N adsorbed on clean Mo(100), coverage 7.6 nm⁻², surface unit cell of 0.79 nm² by rev-vdW-DF2//r²SCAN+rVV10 (remark: r2SCAN+rVV10 missed its lab check on level shifts; r2SCAN+rVV10's magnetism here may be an artefact) => electronic work function 3.93 eV, shift in work function (ΔΦ) caused by the surface modification -0.43 eV
free-standing pristine monolayer 1H-TaS2 by rev-vdW-DF2 => work function 6.12 eV
clean TiN(100) surface after uptake of 22.4 F atoms/nm², surface unit cell of 0.71 nm² by rev-vdW-DF2//r²SCAN+rVV10 (remark: a rebuilt layer, which a real surface needn't reach; the slab may be too thin) => electronic work function 7.63 eV, shift in work function (ΔΦ) caused by the surface modification 4.44 eV
clean W(110), full inhibitor layer of butanal (bound by butanal → C4H7O* + ½ H2), supercell area 1.48 nm², surface density 4.0 molecules per nm² by r²SCAN+rVV10 => vacuum level relative to the Fermi level, E_vac − E_F 3.83 eV
coherently strained Ru on Mo(100), 2 ML by r²SCAN+rVV10 (remark: the slab's magnetism may be an artefact) => work function, φ 4.53 eV, shortest interfacial bond length to substrate Mo 2.70 Å, first-layer Bader charge per atom -0.25 e, magnitude of the topmost atomic layer's Hirshfeld magnetic moment per atom (spin only) 0.66 Bohr magnetons, d-band center of the top layer relative to the Fermi level -1.46 eV
an adlayer of atomic C on Si-terminated tetragonal MoSi2(112), 1.24 nm² cell by rev-vdW-DF2 => surface work function at 0.8 adsorbates/nm² 4.67 eV, adsorbate Bader charge, averaged over the adlayer, at 0.8 adsorbates/nm² -1.96 e
NO adlayer on the Pt(111) surface, 1.29 nm² surface supercell by rev-vdW-DF2 (remark: a forced packing, past saturation) => surface work function at 13.2 adsorbates/nm² 5.87 eV, adsorbate Bader charge, averaged over the adlayer, at 13.2 adsorbates/nm² -0.25 e, surface work function at 14.8 adsorbates/nm² 6.68 eV, adsorbate Bader charge, averaged over the adlayer, at 14.8 adsorbates/nm² -0.38 e
WSi₂ (I4/mmm, No. 139), freestanding 0.68-nm-thick (110)-oriented thin film, 3-atomic-layer slab, ordered F adsorption on the top side at a coverage of 5.6 × 10¹⁴ atoms/cm² by PBEsol on rescaled r²SCAN geometries (remark: this method missed its lab check on elements' work functions) => mean work function φ (upper and lower surfaces) 5.25 eV
Al3Ti (I4/mmm), free-standing 1.14 nm thick (112) film, D022 structure, 5 atomic layers by PBEsol on rescaled r²SCAN geometries (remark: this method missed its lab check on elements' work functions) => electron work function 4.19 eV
coherently strained Ti on W(100), 3 ML by r²SCAN+rVV10 (remark: the slab's magnetism may be an artefact) => work function, φ 3.37 eV, shortest interfacial bond length to substrate W 2.74 Å, magnitude of the topmost atomic layer's Hirshfeld magnetic moment per atom (spin only) 0.11 Bohr magnetons, d-band center of the top layer relative to the Fermi level 1.13 eV
an adlayer of atomic Ru on Ru(10-15), 1.35 nm² cell by rev-vdW-DF2 => surface work function at 0.7 adsorbates/nm² 4.81 eV, adsorbate Bader charge, averaged over the adlayer, at 0.7 adsorbates/nm² -0.06 e, surface work function at 5.9 adsorbates/nm² 4.86 eV, adsorbate Bader charge, averaged over the adlayer, at 5.9 adsorbates/nm² -0.07 e, surface work function at 8.9 adsorbates/nm² 4.86 eV, adsorbate Bader charge, averaged over the adlayer, at 8.9 adsorbates/nm² -0.05 e
RuAl (Pm-3m, No. 221), freestanding 0.84-nm-thick (110)-oriented thin film, 4 ML thick by r2SCAN (remark: this method missed its lab check on elements' work functions; magnetic here, unlike the bulk, perhaps spuriously) => electron work function 4.78 eV
pseudomorphic Co on V(110), 2 monolayers by r²SCAN+rVV10 (remark: the slab's magnetism may be an artefact) => work function, φ 4.50 eV, shortest interfacial bond length to substrate V 2.49 Å, first-layer Bader charge per atom -0.32 e, magnitude of the topmost atomic layer's Hirshfeld magnetic moment per atom (spin only) 1.96 Bohr magnetons, d-band center of the top layer relative to the Fermi level -1.68 eV
pseudomorphic Ti on bare ZrN(100), 3 monolayers by r²SCAN+rVV10 => work function, φ 3.34 eV, shortest interfacial bond length to substrate N 2.06 Å, magnitude of the topmost atomic layer's Hirshfeld magnetic moment per atom (spin only) 0.00 Bohr magnetons, d-band center of the top layer relative to the Fermi level 1.14 eV
NiSi (Pnma, No. 62), suspended 1.07 nm diameter [001]-oriented nanowire, 42 atoms per unit cell, composition Ni₂₁Si₂₁ by RPBE on rescaled r²SCAN geometries (remark: this method missed its lab check on elements' work functions; partly reconstructed from the ideal cut) => electron work function 4.45 eV
CoSi2 (Fm-3m), free-standing 0.75 nm thick (110) film, 4 atomic layers, with 5 H atoms/nm² adsorbed in an ordered layer on the top face by r2SCAN (remark: this method missed its lab check on elements' work functions) => mean work function φ (upper and lower surfaces) 5.01 eV
coherently strained V on Pt(110), 3 ML by r²SCAN+rVV10 (remark: the slab's magnetism may be an artefact) => work function, φ 4.06 eV, shortest interfacial bond length to substrate Pt 2.59 Å, first-layer Bader charge per atom 0.80 e, magnitude of the topmost atomic layer's Hirshfeld magnetic moment per atom (spin only) 2.01 Bohr magnetons, d-band center of the top layer relative to the Fermi level 0.82 eV
Br adsorbed on clean Cu(111), coverage 4.6 nm⁻², surface unit cell of 0.66 nm² by r²SCAN+rVV10 (remark: this method missed its lab check on level shifts) => electronic work function 5.05 eV, shift in work function (ΔΦ) caused by the surface modification 0.10 eV
adlayer of dmap on Si-terminated NiSi2(111), 1.15 nm² cell, dmap: 1-dimethylamino-2-propoxide by rev-vdW-DF2 => surface work function at 3.5 adsorbates/nm² 3.38 eV, adsorbate Bader charge, averaged over the adlayer, at 3.5 adsorbates/nm² -0.83 e, surface work function at 4.3 adsorbates/nm² 3.29 eV, adsorbate Bader charge, averaged over the adlayer, at 4.3 adsorbates/nm² -0.83 e, surface work function at 5.2 adsorbates/nm² 3.55 eV, adsorbate Bader charge, averaged over the adlayer, at 5.2 adsorbates/nm² -0.81 e
pseudomorphic Co on graphene, 1 ML thick by r²SCAN+rVV10 => work function, φ 4.68 eV, shortest interfacial bond length to substrate C 3.40 Å, first-layer Bader charge per atom 0.01 e, magnitude of the topmost atomic layer's Hirshfeld magnetic moment per atom (spin only) 1.94 Bohr magnetons, d-band center of the top layer relative to the Fermi level -1.55 eV
CN adlayer on the Ir(111) surface, 1.03 nm² surface supercell by rev-vdW-DF2 => surface work function at 5.8 adsorbates/nm² 7.05 eV, adsorbate Bader charge, averaged over the adlayer, at 5.8 adsorbates/nm² -0.43 e, surface work function at 6.8 adsorbates/nm² 7.60 eV, adsorbate Bader charge, averaged over the adlayer, at 6.8 adsorbates/nm² -0.40 e, surface work function at 7.8 adsorbates/nm² 8.06 eV, adsorbate Bader charge, averaged over the adlayer, at 7.8 adsorbates/nm² -0.37 e
an adlayer of atomic C on Al-terminated θ-CuAl2(001), 1.46 nm² cell by rev-vdW-DF2 => surface work function at 0.7 adsorbates/nm² 4.08 eV, adsorbate Bader charge, averaged over the adlayer, at 0.7 adsorbates/nm² -2.55 e
SiH adlayer on the Co(0001) surface, 0.85 nm² surface supercell by rev-vdW-DF2 (remark: lies above a mixture of thinner and denser layers in rev-vdW-DF2) => surface work function at 4.7 adsorbates/nm² 4.57 eV, adsorbate Bader charge, averaged over the adlayer, at 4.7 adsorbates/nm² 0.36 e, surface work function at 7.1 adsorbates/nm² 4.39 eV, adsorbate Bader charge, averaged over the adlayer, at 7.1 adsorbates/nm² 0.35 e, surface work function at 10.6 adsorbates/nm² 4.31 eV, adsorbate Bader charge, averaged over the adlayer, at 10.6 adsorbates/nm² 0.30 e
lone Al atom on free-standing graphene with a six-atom hole made by deleting a single ring, adatom at its adsorption site, supercell with 66 sheet atoms by r²SCAN+rVV10 => work function on the adatom side of the sheet 4.34 eV